DFT results

Crystal; Space group; Theory; ⟨d_NN⟩ (Hf site, 14-fold coordination) [angstrom]
ZrHfGe2Si2; C2; DFT (PBEsol); 2.995
monoclinic HfNbMo₂; P2/m; DFT (PBEsol); 2.996
monoclinic HfTaGe₂Si₂; C2; DFT (PBEsol); 2.935